Calculated properties

compound  space group  functional  result
KFeC₂O₆  R3̄, #148  HSE06  magnitude of the largest Fe magnetic moment within atomic spheres 4.10 μB
lithium hexafluoroiridate(IV)  P4₂/mnm, #136  HSE06  magnitude of the largest Ir magnetic moment within atomic spheres 0.54 μB
MnAg₃Na₃Cl₈  R3̄m, #166  HSE06  magnitude of the largest Mn magnetic moment within atomic spheres 4.53 μB
Cu₂LaNaF₈  I422, #97  HSE06  magnitude of the largest Cu magnetic moment within atomic spheres 0.81 μB